At the r2SCAN+SOC level, Al₂Au₂Sc₃Zn₂ (Cm) shows a formation energy per atom of -0.67 eV/atom.

According to HSE06, FNSiSnSr₆ (F4̄3m) has a calculated energy band gap of 0.38 eV.

According to GAM, BiLa₃LuSb₃ (Amm2) has an average DOS within approximately ±0.2 eV of the Fermi level of 0.162 states/eV per atom.

At the PBEsol level, Pd6NiAu (P4/mmm) (no spin) shows a volume per atom of 14.4 Å³/atom.

At the HSE06 level, Sr3Mg2Ag2P4 (P-3m1) shows a calculated energy band gap of 0.88 eV.

According to r2SCAN+D3(BJ), Au₂HgS₂Se₂Si (Fmm2) has a formation energy per atom of -0.21 eV/atom.

According to r²SCAN, Ga7AlN4P4 (P3m1) (+1.12% shear strain between [0001] and [11-20]) has an avg. NN distance r_NN of 2.084 Å.

At the PBEsol+D3 level, AsAu₂GaSe₄ (I4̄) shows a formation energy per atom of 0.04 eV/atom.